Simulation summary

Task: estimate the MACE-MPA-0 (machine-learned potential) result for double perovskite Ba2CdWO6 in Fm-3m.
Answer: shear modulus (Hill average) 48.86 GPa, Young's modulus (Hill average) 127.7 GPa, elastic constant C11 178.0 GPa, elastic constant C12 76.04 GPa, elastic constant C44 47.48 GPa and Poisson's ratio (Hill average) 0.307

Task: estimate the r2SCAN result for Sc5Co4Si in P4/mmm (remark: doubtful).
Answer: spin polarisation near the Fermi level 21.17 %

Q: What does SevenNet-0 (machine-learned potential) give for RhCo3Ni2 in Amm2?
A: The shear modulus (Hill average) is 68.94 GPa, the Young's modulus (Hill average) is 184.8 GPa, the Poisson's ratio (Hill average) is 0.341, the longitudinal speed of sound in a polycrystal is 5.450 km/s, the transverse speed of sound in a polycrystal is 2.680 km/s and the elastic Debye temperature is 397.5 K.

Q: What does PBEsol give for VMn2Si in P4/mmm (-1.5% biaxial strain in the (001) plane)?
A: The lattice constant a is 3.858 Å, the lattice constant c is 2.908 Å, the density is 7.247 g/cm³, the mean distance to the nearest neighbour is 2.416 Å, the shortest distance from Mn to its first shell of neighbours is 2.416 Å and the longest distance from Mn to its first shell of neighbours is 2.416 Å.

Q: What does PBEsol give for HgCdSeTe in P-4m2?
A: The volume is 31.4 Å³/atom.

Q: What does PBEsol give for Ga2Al8P4Sb5As in C2 (+2% biaxial strain in the (001) plane)?
A: The hole mass (harmonic mean over directions) is 0.180 m_e, the energy relative to the unstrained cell is 5.781 meV/atom and the mean in-plane stress, positive in tension is 1.857 GPa.

Task: estimate the BLYP result for Pd3S in Cmcm.
Answer: theoretical band gap 0.00 eV

Q: What does PET-OMat-S (machine-learned potential) give for Sc2CrPt9 in P4/mmm?
A: The volume is 15.7 Å³/atom.